[r²SCAN] Dy4Ga3InO12 (space group Ia-3, no. 206): volume = 12.7 Å³ per atom
[GGA-PBEsol] AlFe4HSiTi2 (space group Pmmm, no. 47): volume = 10.5 Å³ per atom
[r²SCAN] LiZr2N3 (space group C2/m): volume = 11.8 Å³ per atom
[r2SCAN+rVV10] CdO7PdSn2 (space group Cmcm, no. 63): volume = 11.4 Å³ per atom
[HSE] Al2BiLaO6 (space group R3, no. 146): volume = 10.9 Å³ per atom
[r²SCAN] NaSbSe2 (space group Fd-3m, no. 227): volume = 25.6 Å³ per atom
[r2SCAN+rVV10] Ge2S5Sn (space group R3m, no. 160): volume = 24.2 Å³ per atom
[r2SCAN+rVV10] BiI3Mg3 (space group I4_132, no. 214): volume = 31.1 Å³ per atom
[r²SCAN] CaHf2N2 (space group C2/m, no. 12): volume = 15.1 Å³ per atom
[HSE] defect pyrochlore CsO6TaTe (space group Imma, no. 74): volume = 15.2 Å³ per atom
[r²SCAN] Mg4S5Zn (space group I4/m, no. 87): volume = 17.3 Å³ per atom
[r2SCAN+rVV10] Ca3CdO4 (space group I4/mmm, no. 139): volume = 13.4 Å³ per atom
[r2SCAN+rVV10] MgRu3Os3Al2Si7 (space group P-1): volume = 14.0 Å³ per atom
[r²SCAN] AcHf2N3 (space group P-3m1): volume = 14.0 Å³ per atom
[r2SCAN+rVV10] BPS3 (space group R-3, no. 148): volume = 19.1 Å³ per atom
[r²SCAN] TiCuSn (space group P63mc): volume = 16.8 Å³ per atom